Calculated properties

Task: estimate the r²SCAN result for the (0 1 0) surface plane of Ga2Ni4Y2Sr (C2/m) (t_film = 6.1 Å).
Answer: density of states within about 0.2 eV of the Fermi energy 0.779 states/eV per atom

Q: What does v2-sregTM give for the (0 0 1) surface plane of Ga2Rh4Mg5 (P-1) (t_film = 7.5 Å)?
A: The work function is 3.93 eV.

Q: What does SCAN+rVV10 give for a neutral Ir antisite on the Cu site in Ga2CuIr2MnTi2 (P-4m2) (32 atoms per supercell)?
A: The density of states within about 0.4 eV of the Fermi energy is 0.340 states/eV per atom.

Task: estimate the PET-OMAD-S (machine-learned potential) result for the (11-20) surface plane of Ti2Zr2C3N (R-3m) (t_film = 6.3 Å).
Answer: γ_surf 3.13 J/m2

Q: What does HISS give for FeCoPt4Ni4 (P4mm)?
A: The computed energy gap is 0.00 eV.

Q: What does PBEsol+DMFT give for the (0 0 1) surface plane of MnSbSe2Br (Pnma) (t_film = 12.7 Å) (remark: not the ground state)?
A: The computed energy gap is 1.17 eV.

Q: What does PET-OMat-S (machine-learned potential) give for HfZrCN (P3m1)?
A: The stiffness matrix element C44 is 119.0 GPa, the Poisson's ratio (Voigt–Reuss–Hill average) is 0.248, the longitudinal wave velocity of the polycrystalline aggregate is 6.463 km/s, the polycrystalline transverse sound velocity is 3.739 km/s and the Debye temperature from elastic constants is 534.0 K.

Task: estimate the HSEsol+SOC result for the (110) surface of ScZrZn2 (P4/mmm) (6.9 Å film).
Answer: computed energy gap 0.00 eV